DFT results

Crystal; Space group; System; Functional; Remark; Result; observed
ordered In₀.₁₂₅Ga₀.₆₂₅Al₀.₂₅N; C222; neutral Va_Ga defect (site 2 of 3), 32-atom host supercell; HISS; doubtful: the k-points may have missed a band edge, or a crossing of bands; "theoretical largest gap near E_F 1.410 eV; theoretical HOMO-LUMO gap 1.410 eV"; -
Cd1 Mg2 O3; Cc; -; DFT-r2SCAN; -; "theoretical largest gap near E_F 2.237 eV; theoretical HOMO-LUMO gap 2.237 eV"; -
As2 Cd1; I4₁22; Zn_Cd defect, 1 out of 8; DFT-HSE06; -; "theoretical largest gap near E_F 0.939 eV; theoretical HOMO-LUMO gap 0.939 eV"; undoped As2 Cd1 (I4122): band gap 1.0 eV (298 K)
In3Ga3SSe5; -; sheet; DFT (LDA); -; "theoretical largest gap near E_F 1.340 eV; theoretical HOMO-LUMO gap 1.340 eV"; -
Ba2IrZnO6; Fm-3m; -; HISS; "not the ground state; doubtful"; theoretical largest gap near E_F 2.276 eV; -
ordered GaP₀.₃₇₅As₀.₃₇₅Sb₀.₂₅; Amm2; Si_Ga defect (next to 4 P), 1 out of 16; DFT-HSE06; -; "theoretical largest gap near E_F 0.655 eV; theoretical HOMO-LUMO gap 0.000 eV"; -
Al4Sb3P; P-43m; -; evGW0@r2SCAN; -; "theoretical largest gap near E_F 1.272 eV; theoretical HOMO-LUMO gap 1.272 eV"; -
Se4 Te2 Zr3; -; S_Te defect in a sheet, 16.7% S-doped; DFT-HSE06; -; "theoretical largest gap near E_F 0.661 eV; theoretical HOMO-LUMO gap 0.661 eV"; -